formula & case & theory & remark & core-level C 1s binding-energy shift (relative to C bonded to 3 H and Hf in gaseous Hf(MeCp)2Me(OMe)) [eV] \\
\hline
non-crystalline SiO2 carrying 4.1 OH per nm² of surface & C atom (in a molecule with no bond to the surface; bonded to 3 H and Hf) of intact adsorbed Hf(MeCp)2Me(OMe), adsorbate coverage of 0.69 per nm² & HSE06 ΔSCF on r2SCAN+rVV10 geometries & not checked against measurements; one small patch, and a learned potential made the glass; the surface is metastable, as it has a lower form & 0.35 \\